## Si(100)-(2×1), with one H on each dimer atom, carrying the product of Si-H* + MoCp2H2 → Si-MoH2(C5H5)* + CpH, reaction MoH2(C5H5)* + H2 → MoH3* + CpH, 1.18 nm² supercell, gas pressure 10 Pa
transition-state theory on rev-vdW-DF2//r²SCAN+rVV10 results
remark: not checked against measurements; a barrierless path may exist; a higher saddle may lie on the way; the precursor's own reaction is doubtful; the product can fall back, so it assumes a further step that takes 1 s; the saddle covers only part of the step
log10(r$_{net}$ / s⁻¹) per site at 150 °C, competing reactions neglected: -14.9
log10(r$_{net}$ / s⁻¹) per site at 250 °C, competing reactions neglected: -13.9
log10(r$_{net}$ / s⁻¹) per site at 350 °C, competing reactions neglected: -13.4
log10(r$_{net}$ / s⁻¹) per site at 450 °C, competing reactions neglected: -12.9

## a-HfO$_{2}$ (6.7 OH/nm²), reaction O-H* + Hf(OiPr)4 → O-Hf(OiPr)3* + iPrOH (Hf(OiPr)4 = tetraisopropoxohafnium) at a full inhibitor layer of bis(dimethylamino)dimethylsilane (bound by SiMe2(NMe2)2 + H* → SiC4H12N* + C2H7N; 1.7 per nm²), 1.19 nm² supercell, gas pressure 10 Pa
transition-state theory on optB88-vdW//r²SCAN+rVV10 results
remark: not checked against measurements; a surface atom is drawn up, over an unknown barrier; crowded by its periodic images; from a constrained structure, not a true saddle; one patch of a glass that a learned potential made; the top may be a constrained point on the way into the layer; with estimated vibrations
log10(r$_{net}$ / s⁻¹) per site at 150 °C, competing reactions neglected: -4.4
log10(r$_{net}$ / s⁻¹) per site at 250 °C, competing reactions neglected: -4.3
log10(r$_{net}$ / s⁻¹) per site at 350 °C, competing reactions neglected: -4.4